When the CHCNH* fragmentation step giving CNH* + CH* on an Rh(111) slab is calculated with r2SCAN+rVV10//rev-vdW-DF2 (remark: the same calculation in rev-vdW-DF2 missed its lab check; the slab's lower magnetic state isn't used), the barrier height from the adsorbed reactant to the transition state is 0.71 eV. When the surface reaction Ta(NH)Cl2(ads) → Ta(HCl)NCl(ads) on N-terminated ε-TaN(10-11) is calculated with rev-vdW-DF2 (remark: this method missed its lab check; only an estimate, as no saddle converged; further bonds break past the saddle), the barrier height from the adsorbed reactant to the transition state is 2.59 eV. When the reaction Ru(C2H5)Cp(CO)2* → Ru(CH3CH)Cp(CO)2* + H* on Ru(0001) precovered with 10.1 H per nm² (periodic surface cell of 1.59 square nanometres) is calculated with r2SCAN+rVV10//rev-vdW-DF2 (remark: the same calculation in rev-vdW-DF2 missed its lab check on clean surfaces' barriers; the search may have missed a lower arrangement of the layer; further bonds break past the saddle), the barrier height from the adsorbed reactant to the transition state is 0.35 eV, the saddle-point energy with respect to the gaseous reactant is -2.57 eV and the change in transition-state energy from the clean surface, with both energies relative to the gas is 0.49 eV. When the reaction CHCCHCH(C)O* → CHCCH* + CCHO* on Mo(111) is calculated with optB88-vdW//rev-vdW-DF2 (remark: the same calculation in rev-vdW-DF2 missed its lab check), the barrier height from the adsorbed reactant to the transition state is 0.67 eV.